Computed values

We ran rigid-ion Morse (force field) on ScAl3O6 (R3) (remark: without LO-TO splitting) and found that its top zone-centre optical mode is 878 1/cm.
We ran PBEsol on K2NaAlF6 (Fm-3m) (-1% biaxial strain in the (111) plane) and found that its energy relative to the unstrained structure is 0.799 meV atom⁻¹ and its ⟨σ_∥⟩ (tension positive) is -0.954 GPa.
When ordered IrPdGe₀.₅Si₀.₅ (P3m1, trigonal) (ε_biax = +0.5% in the (101̄0) plane) is calculated with PBE, the average volume per atom is 15.3 Å³ per atom.
In the lab, GeHfO4 (I41/a) shows a bulk modulus of 242 GPa. We ran SevenNet-0 (machine-learned potential) on GeHfO₄ (P2₁, monoclinic) and found that its K_0 is 101 GPa.